Compound  System  Theory  Remark  Result
clean (110) surface of tungsten  reaction benzotriazole → C6H5N3* (with its ring open), supercell area of 1.13 nm²  optB88-vdW//r2SCAN+rVV10  not checked against measurements  adsorbed-product state energy with respect to the isolated reactants -4.33 eV
Si4O5N2 (amorphous)  reaction Si-O + H2O → Si-OH + H-O of one molecule with one Si-O bond, for one representative 1.62 Å Si–O bond, attacked Si coordinated by 3 O and 1 N, leaving O by 2 Si, Si–O–Si angle 124°  rev-vdW-DF2 on r2SCAN+rVV10 geometries  the same calculation in r2SCAN+rVV10 missed its lab check on reaction energies; a learned potential made the glass; the attacked bond doesn't fully break  energy of reaction from the separated gas molecule and glass, negative when energetically favored 1.11 eV
clean molybdenum (110) surface  reaction MoCl4* → MoCl3* + Cl* (further dissociation; following MoCl5 → MoCl4* + Cl*; the grafted Mo is bonded to four Mo of the surface), surface supercell of 1.12 nm²  rev-vdW-DF2//r2SCAN+rVV10  not checked against measurements; other bonds change too  E_rxn -0.51 eV
clean TiN (100) facet  reaction AlMe2(OiPr) → C5H12AlO* + H* (by C-H scission, with the H going to the surface's N; AlMe2(OiPr) = isopropoxodimethylaluminium), supercell area of 1.16 nm²  optB88-vdW//r2SCAN+rVV10  not checked against measurements  adsorbed-product state energy with respect to the isolated reactants -1.30 eV
amorphous SiOCN with 11% H (modelled as Si40O40N18C10H14)  reaction Si-N + NH3 → Si-NH2 + H-N of one molecule with one Si-N bond, at one 1.77 Å bond picked as typical, with the attacked Si bonded to 1 O, 2 N and 1 C, and the leaving N to 3 Si at angles of 107° and 122° to the bond  rev-vdW-DF2 on r2SCAN+rVV10 geometries  the same calculation in r2SCAN+rVV10 missed its lab check on reaction energies; the glass is a bond-switching model; other bonds change too  energy of reaction from the separated gas molecule and glass, negative when energetically favored 1.58 eV
the reaction RhCp(CO)2* → RhCp(CO)* + CO* on Al/Rh-terminated RhAl(110)  -  optB88-vdW//rev-vdW-DF2  this method puts whole depositions too far uphill  reaction energy with each species adsorbed separately -0.70 eV
TiO2 (amorphous)  reaction Ti-O + HF → Ti-F + H-O of one molecule with one Ti-O bond, mean of representative bonds, n = 3  r2SCAN on r2SCAN+rVV10 geometries  the same calculation in r2SCAN+rVV10 missed its lab check on reaction energies; a learned potential made the glass; the search is unsure in glasses with a metal; many such bonds gave no path; at some sites the attacked bond doesn't fully break  energy of reaction from the separated gas molecule and glass, negative when energetically favored 0.14 eV
Al(N(CH3)2)Cl* → AlCl* + N(CH3)2* on the Al/Sc-terminated Al3Sc(111) surface  -  r2SCAN+rVV10//rev-vdW-DF2  this method puts whole depositions too far uphill  reaction energy with each species adsorbed separately 0.31 eV
amorphous Si3N4 with 4.3 NH2 and 4.3 NH per nm²  reaction N-H* + SiMe2(NMe2)2 → N-SiMe2(NMe2)* + HNMe2 (SiMe2(NMe2)2 = bis(dimethylamino)dimethylsilane), 1.16 nm² cell  HSE06-D3(BJ)//r2SCAN+rVV10  not checked against measurements; its edge-sharing tetrahedra may be unusually reactive; one patch of a glass that a learned potential made; the slab has a lower form  adsorbed-product state energy with respect to the isolated reactants -1.10 eV; overall reaction energy, separated reactants to separated products -0.62 eV; by-product desorption energy 0.48 eV
the reaction CH3C(O)CCHC(CCH)CH(CH)CH2* + O* → CH3C(O)CCHC(CCH)CH(C)CH2* + OH* on Ru(10-15)  -  rev-vdW-DF2  not checked against measurements  reaction energy with each species adsorbed separately 0.18 eV
*CHC + *O → *C2 + *OH on Rh(111)  -  optB88-vdW//rev-vdW-DF2  not checked against measurements  reaction energy with each species adsorbed separately 0.85 eV
*CH3CHCH2 → *CH3CHCH + *H on the Al/Ni-terminated NiAl(110) facet  -  optB88-vdW//rev-vdW-DF2  not checked against measurements  reaction energy with each species adsorbed separately 0.15 eV